Mn3ZnC2 [P63/mmc], neutral Mn vacancy (3-fold site), 48-atom cell
functional: r²SCAN
N(E) within ~0.4 eV of E_F: 0.427 states/eV per atom
spin polarization near the Fermi level: -23.81 %
cell spin magnetic moment: 53.7 μB
largest single-site spin moment (m_max): 2.723 μB